Calculated properties

According to PBEsol+SOC, FeN₂ in Pnnm, No. 58 (using the RuN₂ cell parameters) has a magnetic moment of 0.53 μB/atom.

According to rVV10, ordered AuBr₀.₅I₀.₅ in P4̄2₁m, No. 113 (ε_[110] = -1%, uniaxial) has a minimum optical phonon frequency ω_min at the Γ point (imaginary modes negative) of 20.14 cm⁻¹.

At the HSE06 level, TiCuZnAl in F4̄3m, No. 216 shows a volume per atom of 14.2 Å³/atom.

At the SevenNet-l3i5 (machine-learned potential) level, CoNiAgIr in Pmm2, No. 25 (ε_[010] = +1%, uniaxial) shows a strain energy of 0.969 meV/atom and a uniaxial stress (+ tensile, − compressive) of 2.260 GPa.